First-principles data

According to DFT (r2SCAN), PtRhO4 (space group P2/m) has a bulk modulus of 230 GPa.